Computed values

Formula	Case	Method	d_min(N_ads-Ir_surf) [Å]	Largest N-O bond length change upon adsorption [Å]
NO adsorption complex on clean Ir(111)	undissociated, 0.98 molecules/nm²	r²SCAN+rVV10	2.05	0.059